PET-OMat-S (machine-learned potential) predicts that Ru2Co5 in R-3m has a lowest optical phonon at the zone centre (negative if imaginary) of 64.01 cm⁻¹.

HSEsol gives Mg2Cr2O7 in C2/m, No. 12 a calculated band gap of 1.0 eV.

PET-OMAD-S (machine-learned potential) predicts that Ta5Mo4Pt in P4/mmm, No. 123 has a lowest optical phonon at the zone centre (negative if imaginary) of 41.63 cm⁻¹.

DFT-PBEsol gives Y3ScC2Se2(11-20) surface in P3m1, No. 156 (3.7 Å thick film) an ionization potential of 3.5 eV.